DFT results

MoSSe, nanosheet, uniaxial Δa/a0 = +1.2%, with a the shortest lattice vector by GGA-PBE (remark: doubtful) → E_vac − E_CBM 3.80 eV
molybdenum(IV) selenide (MoSe₂), nanosheet by r2SCAN+rVV10 → E_vac − E_CBM 4.01 eV
WSSe, sheet, on the lattice of TiSSe by GGA-PBE (remark: doubtful) → E_vac − E_CBM 4.81 eV
WSeTe, nanosheet, uniaxial Δa/a0 = +1%, with a the shortest lattice vector by r²SCAN → E_vac − E_CBM 3.68 eV
BiSbTe₃, nanosheet, -1.5% in-plane biaxial strain by HSE06@PBE → E_vac − E_CBM 3.82 eV
cadmium diiodide (CdI₂), nanosheet by GGA-PBEsol → E_vac − E_CBM 3.83 eV
germanium(II) selenide (GeSe), nanosheet, +3% in-plane biaxial strain by GGA-PBE → E_vac − E_CBM 3.85 eV
SnSb₂S₂Te₂, nanosheet, +1% in-plane biaxial strain by GGA-PBE (remark: doubtful) → E_vac − E_CBM 4.83 eV
BiSb5Te9, sheet, +2% uniaxial strain in its plane, at right angles to a shortest lattice vector by GGA-PBE → E_vac − E_CBM 4.54 eV
AlBCO, nanosheet by PW91 (remark: doubtful) → E_vac − E_CBM 3.12 eV
cadmium dichloride (CdCl₂), nanosheet by LDA → E_vac − E_CBM 4.02 eV
SnTiZrSe₆, nanosheet by GGA-PBE → E_vac − E_CBM 5.39 eV